Computed values

Zn4SeS3 (Amm2) by ensemble Monte Carlo (on r2SCAN's valleys corrected by HSE06) → transient electron drift velocity averaged over the initial 50 nm at 100 kV/cm 2.19 10⁷ cm/s, electron vd (100 kV/cm) 1.43 10⁷ cm/s
YLi3As2 (P-3m1) by TASK → calculated Eg,dir^TASK − Eg,fund^TASK 1.10 eV
Na6WNiAs4 (I222) by r2SCAN+rVV10 → bulk modulus K 34 GPa
Co4Rh2O9 (P-3c1), (01-12) surface, no spin by DFT-r2SCAN → surface energy σ 1.7 J m⁻²
Hg2CsCl5 (P2_1/m) by r2SCAN+rVV10 → bulk modulus K 18 GPa
CoVSi (F-43m) by DFT-HSE06 → calculated energy band gap 1.5 eV
Bi2GaRh3 (P-62m), spin-orbit: if heavy by Ziman's formula (on r2SCAN's electron-phonon coupling, with PBEsol's spin-orbit correction) → d ln ρe-ph/dT at room temperature (r2SCAN, SOC-corrected where applicable) 0.346 % per K
GaAlSi2As2 (P63mc), (10-10) surface by r2SCAN+rVV10 → surface energy σ 1.2 J m⁻²
Co2Mg3CaH12 (P-4m2), wavelength: 555, thickness: 200 by r2SCAN, for the best-conducting or the mean polarisation (remark: above a zero of ε1 at 0.67 eV that is too damped to count) → lowest plasmon excitation energy (polarization-averaged or polarized along the best-conducting direction) 17.34 eV
Sr2RuC18H18Br6 (P-1) by r2SCAN+rVV10 → formation enthalpy -0.4 eV/atom
Th4CN3 (Pm-3m) by r2SCAN, from the optical spectrum → conduction-electron plasma energy 5.38 eV
YHS (P-6m2) by DFT-r2SCAN → bulk modulus K 97 GPa
ZrTeSe2 (P2_1/m) by r2SCAN+rVV10 → net magnetic moment μ 0.0 μB per atom
CuZn2Au3Si2Te8 (P-4) by DFT-r2SCAN → net magnetic moment μ 0.0 μB per atom
W3Ta2Si10 (I4/mmm) by r2SCAN, with independent particles → imaginary refractive index k of the film at 365 nm 2.43, film refractive index at 365 nm 4.08
AgLiSe (R-3m) by r2SCAN+D4 → average volume per atom 20 Å³/atom
beta-Al2TiO5 (Cmcm), temperature: 300, carriers: holes, doping: 19 by DFT-r2SCAN → effective energy of the polar optical phonons 90 meV, AMSET input longitudinal modulus 342 GPa
Sn2Ba3O5S2 (I4/mmm) by DD-RSH-CAM with spin-orbit coupling → calculated energy band gap 2.2 eV
Al8Li63N8 (P3m1) by DFT-r2SCAN → formation enthalpy -0.3 eV/atom
zinc tin phosphide (ZnSnP2) (Pna2_1), (010)-oriented surface by DFT-r2SCAN → surface energy σ 0.7 J m⁻²
Sc4ZnGe3O4 (P-4m2) by DFT-PBEsol → modulus of elasticity in shear 41 GPa, modulus of elasticity 108 GPa
CaSnW2O8 (C2) by r2SCAN+U → formation enthalpy -2.3 eV/atom
YB4 (P4/mbm), (111) surface by DFT-r2SCAN → electron work function 3.1 eV [measured: YB4 (phase not stated): work function = 3.2 eV (1530 to 1890 K, Richardson value, powder cathode on Ta after conditioning, thermionic emission)]
HgCs2Ge2 (C2/m) by DFT-HSE06 → calculated energy band gap 0.3 eV